Calculated properties

Formula	System	Functional	Remark	Mean nearest-neighbour distance of silicon [Å]	Si displacement from the substitutional site [Å]	Mean radius R1 of the replaced atom's first coordination shell in the dopant-free host [Å]
GaSb (F-43m) with Si replacing 3.12% of the Ga atoms (5.5×10²⁰ cm⁻³)	neutral dopant in a periodic supercell, lattice parameters fixed at undoped r2SCAN+rVV10 values, -43m site symmetry	r²SCAN	not checked against measurements	2.621	0.00	2.643